r2SCAN+rVV10 predicts that an S atom (bonded to 3 Ru of the surface) of reacted H2S (split into S (on Ru) and 2 × H (on Ru)) on pristine ruthenium (0001) substrate (adsorption density 0.99 nm⁻²) (remark: other products may be lower) has a shortest S–Ru bond length to the surface of 2.29 Å, a longest S–Ru bond length to the surface of 2.31 Å and a height relative to the topmost heavy atom of the surface before adsorption of 1.7 Å.